Computed values

compound  space group  system  method  remark  result
Ca<sub>3</sub>AgIn<sub>2</sub>  P4/mmm  -  vdW-DF-cx  doubtful: it includes the strain energy of another functional's geometry  formation energy from the elements -0.4 eV atom⁻¹
Ca<sub>3</sub>ZnAl<sub>3</sub>Sn<sub>2</sub>  P31m  neutral point defect Vac<sub>Al</sub>, periodic cell with 27 atoms  HISS  -  D(E) averaged from about 0.4 eV below to about 0.4 eV above E<sub>F</sub> 0.210 states/eV per atom
RhNiGe  F-43m  -  r²SCAN  -  Poisson's ratio (Hill) 0.358; aggregate compressional wave velocity V<sub>P</sub> 5.373 km/s; S-wave velocity of the polycrystalline material 2.528 km/s; Debye temperature from elastic constants 348.8 K
Pd<sub>2</sub>AgSb  -  (110) slab, thickness: approx. 9 Å, indexing: ordered cell  r²SCAN  doubtful  D(E) averaged from about 0.2 eV below to about 0.2 eV above E<sub>F</sub> 0.433 states/eV per atom
K<sub>2</sub>NaRhH<sub>6</sub>  P-3m1  neutral point defect K<sub>i</sub>, relative to the pure elements, supercell of 30 atoms  MS-PBEl  doubtful: it includes the strain energy of another functional's geometry  E<sub>f</sub> 2.0 eV
AlGeTe3  P-31m  -  r²SCAN  doubtful: it includes the strain energy of another functional's geometry  formation energy from the elements -0.3 eV atom⁻¹
CsPrS2  R-3m  -  PBEsol+SOC  -  D(E) averaged from about 0.2 eV below to about 0.2 eV above E<sub>F</sub> 1.857 states/eV per atom; highest spin moment of any atom 1.859 μB; maximum absolute m<sub>orb</sub> over all atomic sites 2.019 μB
HfZrMoZn  P4mm  -  HSE06  -  D(E) averaged from about 0.4 eV below to about 0.4 eV above E<sub>F</sub> 0.708 states/eV per atom
HgO  P3<sub>2</sub>21  point defect Co<sub>Hg</sub>, 16.7% Co-doped  vdW-DF-C09  doubtful: the moment doesn't fit the electron count, so bands are partly filled on this k-mesh  total spin magnetic moment of the cell 3.16 μB; highest spin moment of any atom 2.539 μB
Sc<sub>8</sub>Hf<sub>2</sub>Zr(110) slab  P-1  8.6 Å thick film  HSE06  doubtful: it includes the strain energy of another functional's geometry  surface energy σ 1.5 J/m2
Ti<sub>2</sub>NbSn  Fm-3m  neutral point defect Vac<sub>Nb</sub>, periodic cell with 32 atoms  r²SCAN  -  D(E) averaged from about 0.4 eV below to about 0.4 eV above E<sub>F</sub> 0.739 states/eV per atom
Ca<sub>2</sub>Au<sub>3</sub>InAl<sub>4</sub>  P-4m2  point defect Cd<sub>In</sub>, 1 of 4 replaced  r²SCAN  -  D(E) averaged from about 0.4 eV below to about 0.4 eV above E<sub>F</sub> 0.391 states/eV per atom